Calculated properties

compound & space group & method & calculated band gap [eV] & measured \\
\hline
RbAgBaBr4 & P21/m & HSE06 & 4.1 & - \\
rhombohedral Li2WO4 & R-3 & HSE06 & 6.8 & optical gap 4.1 eV (direct allowed Tauc fit, UV-Vis Kubelka-Munk Tauc plot) \\
cubic RuIrGaGe & F-43m & HSE06 & 0.0 & - \\
orthorhombic YZr2F11 & Ibam & HSE06 & 8.2 & - \\
monoclinic C3H6ClNO & P21/c & HSE06 & 6.5 & - \\
monoclinic CoCrTe2 & P21/c & HSE06 & 0.2 & - \\
triclinic K2PdS8O26 & P-1 & r²SCAN & 2.1 & - \\
cubic ScCrNi4 & F-43m & r²SCAN & 0.0 & - \\